Computed values

PBEsol gives PdRhCo$_3$ in Cmmm, #65 an energy of mixing from Rh2Co3 and Pd2Co3 in the I4/mmm structure of 32.20 meV/atom, a Poisson's ratio (Hill average) of 0.299, a longitudinal speed of sound in a polycrystal of 5.934 km/s, a transverse speed of sound in a polycrystal of 3.176 km/s and an elastic Debye temperature of 461.0 K.